Within r2SCAN+U, CmTiMoO6 (Pna21) is found to have a volume per atom of 12.1 Å^3/atom.
LiGa6Si (Imm2) was studied in AMSET without the carriers' screening of phonons (r2SCAN's bands fitted to HSE06's, with spin-orbit coupling), where its hole mobility at 900 K (AMSET) equals 68 cm² V⁻¹ s⁻¹, its p-type PF_max (AMSET, 900 K) equals 54.5 μW/(cm K²), its p-type Seebeck coefficient S (10¹⁹ cm⁻³, 900 K, AMSET) equals 438 μV/K, its figure of merit zT at 900 K and optimal hole doping, using an assumed value of κl equals 2.05, its second-best-axis μp at 900 K computed with AMSET equals 63 cm² V⁻¹ s⁻¹ and its hole POP scattering rate at 900 K (undoped crystal) equals 45.4 per ps.
ordered Mg0.5Cd0.5Te (P-4m2) was studied in HSEsol, of the electrons alone, at long wavelengths, where its birefringence magnitude equals 0.014 and its n equals 2.449.
Within hybrid DFT (HSE06), ordered In0.125Ga0.875N (Cm) is found to have a calculated electronic band gap of 2.69 eV.